Simulation summary

[r2SCAN+rVV10] Ba2 F1 In1 O3 (100) surface [P4/nmm, No. 129], atoms: as cut: IE (semilocal DFT) = 3.91 eV, electron affinity χ from a semilocal functional = 1.05 eV
[r2SCAN+rVV10] Cu2 Ge1 K2 Se4 (110) surface [Ibam, No. 72] (remark: about 0.5 eV more on a face of like energy): IE (semilocal DFT) = 3.95 eV, electron affinity χ from a semilocal functional = 3.00 eV